Computed values

Within r2SCAN+D3(BJ), I1 O1 Pu1 (space group P4/nmm, No. 129) (remark: doubtful) is found to have a density of states within about 0.2 eV of the Fermi level of 0.647 states/eV per atom and a spin polarisation near the Fermi level of 100 %.
beta-zirconium monosilicide (space group Cmcm, No. 63) (-2% uniaxial strain along [001]) was studied in r2SCAN+D3(BJ), where its density of states within about 0.2 eV of the Fermi level equals 0.244 states/eV per atom, its mean Fermi velocity equals 5.333 10⁵ m/s, its energy relative to the unstrained cell equals 4.627 meV/atom and its uniaxial stress, positive in tension equals -4.349 GPa.